Simulation summary

crystal; system; functional; Ta-site substitutional solution enthalpy of Re [eV]; E_sol(Re_Ta) at the solubility limit [eV]; change in supercell volume on replacing one tantalum atom with rhenium [Å3]; Eb(Re_Ta–vacancy) [eV]
beta-Ta2N; dilute limit of Re doping; DFT (r2SCAN); 1.70; 2.33; -2.4; 1.00